Crystal, Case, Functional, Remark, Result
Cd-substituted rocksalt MgO (8 Cd_Mg per 16-f.u. cell), "one quasi-random cell, stress-free, space group P1", DFT (PBEsol), not checked against measurements, calculated bandgap 0.5 eV
H3PO4 attack on a Si(OSiH3)F2-OSiH3 cluster representing SiO2 with Si–O bond rupture in aqueous medium, "6 further explicit waters, etchant at 1 mol/L, associative path", ωB97M-V/C-PCM//B3LYP-D4, this method missed its lab check, "ΔGRC relative to isolated reactants (T = 25 °C) 38.3 kJ mol⁻¹; ΔG‡(TS1) relative to separated reactants (Si–O formation + 2 H transfers, 25 °C) 64.4 kJ mol⁻¹; ΔG for forming the first intermediate, an adduct, from the separate reactants at 25 °C 56.6 kJ mol⁻¹; ΔG(TS2, 3 H transfers) vs. separated reactants at 25 °C 95.6 kJ mol⁻¹; free energy of intermediate 2 (an adduct) with respect to the isolated reactants at 25 °C 73.6 kJ mol⁻¹; ΔG(TS3, Si–O cleavage) vs. separated reactants at 25 °C 86.0 kJ mol⁻¹"
a-InGaZnO4 obtained at a quenching rate of 270 K ps⁻¹, "Ga atom (bonded to 4 O; to 5 O without the defect; 2.96 Å from the defect) at an O vacancy with one H 3.6 Å away (charge -1; as H on metal; the missing O was bonded to 2 In and 1 Ga; the metals nearest to the vacant site are Zn at 1.5 Å, In at 1.9 Å, Zn at 2.1 Å, Zn at 2.6 Å and Ga at 3.0 Å)", HSE06 on r2SCAN geometries, "such values missed their lab check; a learned potential made the glass; metals trap two of the electrons, and in HSE06 such forms are almost never as stable as charge +1; includes a lasting rearrangement of the glass", NQCC C_Q for Ga-71 14.2 MHz
the reaction [CH3][N]1[SiH]2[N]([CH3])[C]12[CH3]* → cyclo[C(CH3)N(CH3)SiHN(CH3)]* on Ni/Si-terminated NiSi(010) (axes b < a < c), -, RPBE//rev-vdW-DF2, it probably has a faster way to split; an earlier saddle may be higher; further bonds break past the saddle; the top lies below the separated reactants or products, apparent activation energy relative to the gas-phase reactant -1.54 eV